Calculated properties

When Nb-site Ti (Ti_{Nb}) (site 4 of 4) in Nb6AsP5 [#5] (16.7% Ti substitution) is calculated with PBE, the lattice constant a is 4.750 Å, the unit-cell edge length b is 11.50 Å, the unit cell dimension c is 7.491 Å, the average distance from the dopant site to its 6 nearest neighbors is 2.544 Å and the relative change in volume per atom is -0.363 %. When a neutral missing Ag atom (v_{Ag}) (site 1 of 4) in AgAl [#156] (32-atom simulation cell, Ag-rich chemical potentials) is calculated with PBEsol, the formation enthalpy is 0.98 eV.